Computed values

Calculations on interstitial H in amorphous In-Sn oxide (In:Sn = 9:1) (charge -1, as a hydroxyl whose O is bonded to In at 2.20 Å, In at 2.22 Å, In at 2.42 Å, with the next O 2.65 Å from H) with r2SCAN meta-GGA (remark: a learned potential made the glass; this method's wavenumbers just missed their lab check) yield a harmonic O-H stretch wavenumber of 3574 cm-1, a O-H bond length of 0.972 Å and a Bader charge of H of 0.53 e.

Calculations on a bilayer of BiTeI (I-Bi-Te from the bottom) on BiTeI (Te-Bi-I from the bottom) in AbC BcA stacking (atomic planes listed from the bottom, A/B/C for anions and a/b/c for cations) with optB86b-vdW (remark: not checked against measurements) yield an interlayer shear mode of rigid layers of 10.1 cm-1 and an interlayer breathing mode of rigid layers of 21.0 cm-1.